crystal; theory; remark; result
LaMg2 (111) [Fd-3m]/MoTe2 (0001) [P63/mmc] stack; r²SCAN+rVV10 with HSE06 band edges; this method failed a lab check: a barrier's change between two metals on one substrate; "electron barrier 0.29 eV; hole barrier 0.92 eV"
VSi2 on ZnO(000-1); DFT (r2SCAN); -; interface energy 1.33 J/m²
Fm-3m PaAs(100) on P4/mmm TiAlN2(001) [rock salt (100)]; r²SCAN+rVV10; -; "work of separation 2.29 J/m²; shortest distance across 2.63 Å; contact potential 1.65 eV"
Si (111) with an Y3Si5 overlayer, with Te segregation; r²SCAN with HSE06 band edges; this method failed its lab check; "electron barrier 0.15 eV; hole barrier 0.97 eV"
Pt (111)–Ga2O3 (11−20) (corundum type) interface; r²SCAN+rVV10; -; spacing 1.93 Å
TiAl(101) on CaO(110) (rock salt structure); r²SCAN+rVV10 with HSE06 band edges; -; electron barrier 1.65 eV
MoSTe on Mo0.75W0.25S2; r²SCAN+rVV10 with HSE06 band edges; -; electron barrier from the lower sheet into the upper 0.771 eV
TiSi (001) [Pnma]/Ag2MoO4 (111) [Fd-3m] stack; r²SCAN+rVV10 with HSE06 band edges; this method failed a lab check: a barrier's change between two metals on one substrate; "electron barrier 1.09 eV; hole barrier 2.41 eV"